First-principles data

bare Mo(110), ordered monolayer of the thiol C10H5F17S (R-SH → RS* + ½ H2, R = 1H,1H,2H,2H-perfluorodecyl), 2.38 molecules per nm², 1 per cell by rev-vdW-DF2 (remark: this kind of calculation missed its lab check; such tilts were far too large) → tilt of the tails from the surface normal 55 degrees